crystal  system  theory  remark  result
the gas-phase oxygen transfer RhCl(CO) + N2O → RhOCl(CO) + N2  -  r2SCAN-D4//ωB97X-D3(BJ)  the same calculation in ωB97M-V missed its lab check on activation energies  activation enthalpy at 298 K relative to the separated reactants on the triplet surface 51.1 kJ/mol
gas-phase reaction Ni(dmap)2 + H2O → Ni(OH)(dmap) + Hdmap  dmap: 1-dimethylamino-2-propoxo  ωB97M(2)//PBE0-D3(BJ)  not checked against measurements; the saddle lies below the separated products; far from the other functionals; a ground state's spin is unsure; the products need a change of spin; the barrier from the reactants' complex may be much higher  single-step enthalpy barrier at 298 K from separated reactants 71.1 kJ/mol
the gas-phase reaction In(NEtMe)3 → InH(NEtMe)2 + MeN=CHMe  -  ωB97M-V//PBE0-D3(BJ)  not checked against measurements  one-step activation enthalpy at 298 K 137.7 kJ/mol; ΔG‡ (298 K, 1 bar), one step 140 kJ/mol; ΔG‡ (500 K, 1 bar), one step 142 kJ/mol; ΔG‡ (700 K, 1 bar), one step 143 kJ/mol
metathesis reaction SiH(CH₃)₃ + Si₂H₆ → SiH₂(CH₃)₂ + CH₃SiH₂SiH₃ in the gas phase  -  PW6B95-D3(BJ)//ωB97X-D3(BJ)  not checked against measurements  activation enthalpy at 298 K relative to the separated reactants on the singlet surface 276.4 kJ/mol